Task: estimate the a dielectric-dependent hybrid+SOC result for the β-AlGaO3/β-Ga1.5Al0.5O3 heterojunction (substrate: β-Ga2O3(−201)).
Answer: electron barrier from the first layer into the second -0.492 eV, calculated first layer's gap 6.05 eV and calculated second layer's gap 5.41 eV

Task: estimate the r²SCAN result for Zr3N2 (space group R-3c).
Answer: magnetic moment 0.00 μB/atom

Task: estimate the r2SCAN+rVV10 result for cubic ScN (100) grown on rock-salt MgO (100).
Answer: work of separation 0.593 J/m², shortest distance across 2.42 Å and interface dipole 0.558 eV

Task: estimate the r2SCAN+rVV10 result for hexagonal WN (10-10) grown on orthorhombic AlO2H (100) (remark: this method failed a lab check: work of separation).
Answer: work of separation 0.612 J/m²

Task: estimate the r2SCAN+rVV10 result for tetragonal HfO2 (001) grown on orthorhombic Sr3Sn2O7 (100).
Answer: work of separation 1.12 J/m², shortest distance across 2.02 Å and interface dipole 2.80 eV

Task: estimate the r2SCAN+rVV10 with HSE06 band edges result for the tetragonal LaCuOSe (100)/tetragonal AgInSe2 (110) interface.
Answer: valence offset (film less substrate) 0.256 eV and conduction offset (film less substrate) 2.00 eV

Q: What does r²SCAN give for YMnC2 (space group Cmcm)?
A: The largest atomic moment is 1.95 μB, the magnetisation is 0.45 T, the size of the spin polarisation at Fermi level is 30 % and the lead of parallel spins over the best other order is 20 meV per magnetic atom.

Q: What does r2SCAN+rVV10 with HSE06 band edges give for Sb (0001) in contact with ZnF2 (100) (rutile type)?
A: The electron barrier is 0.671 eV.

Task: estimate the r2SCAN+rVV10 with HSE06 band edges result for a film of hexagonal Re (10-10) on cubic BaO (100) (remark: this method failed a lab check: a barrier's change between two metals on one substrate).
Answer: electron barrier 0.0815 eV and hole barrier 3.15 eV

Task: estimate the r2SCAN+rVV10 result for P-6m2 ZrTe(10-11) on P63mc ZnO(11-20) (remark: this method failed a lab check: work of separation).
Answer: work of separation 2.08 J/m²

Task: estimate the r2SCAN+rVV10 with HSE06 band edges result for the tetragonal Pb2ZrTiO6 (110) [perovskite (100)]/hexagonal InGaO3 (11-20) interface.
Answer: valence offset (film less substrate) 1.10 eV

Q: What does HSE06+SOC give for the In0.8125Ga0.1875As0.0625P0.9375/InP heterojunction (substrate: InP(110))?
A: The electron barrier from the first layer into the second is 0.0313 eV, the hole barrier from the first layer into the second is 0.0819 eV, the calculated first layer's gap is 1.27 eV and the calculated second layer's gap is 1.38 eV.